DFT results

1. amorphous SiO$_{2}$ with 4.1 OH/nm², reaction Ru(chd)(CO)3 → Ru(chd)(CO)2* + CO (Ru(chd)(CO)3 = tricarbonyl(1,3-cyclohexadiene)ruthenium) at a full inhibitor layer of butylphosphonic acid (bound by BuPO3H2 + OH* → PC4H10O3* + H2O; 3.4 per nm²), less one molecule per cell,, surface cell area 1.45 nm², p = 10 Pa: transition-state theory on HSE06-D3(BJ)//r²SCAN+rVV10 (remark: not checked against measurements; from a constrained structure, not a true saddle; one patch of a glass that a learned potential made; the slab has a lower form; with estimated vibrations) log10 of the net rate per site in s⁻¹ at 150 °C, ignoring competing reactions -17.8, log10 of the net rate per site in s⁻¹ at 250 °C, ignoring competing reactions -14.4, log10 of the net rate per site in s⁻¹ at 350 °C, ignoring competing reactions -12.1